First-principles data

An O atom (of a hydroxyl; neighbours Zn at 2.05 Å (which has 4 O), Zn at 2.23 Å (4 O), In at 2.29 Å (6 O), Zn at 2.44 Å (5 O); H at 0.972 Å; 0.97 Å from the defect) at interstitial H (charge +1; as a hydroxyl; nearest metals Zn at 2.4 Å, Zn at 2.6 Å, Zn at 2.6 Å, In at 2.7 Å and Zn at 2.8 Å) in amorphous indium-zinc oxide (1:2 In:Zn) was studied in LAK on r²SCAN geometries (remark: such values missed their lab check; a learned potential made the glass), where its ¹⁷O QCC (C_Q) equals -6.52 MHz and its ηQ equals 0.24.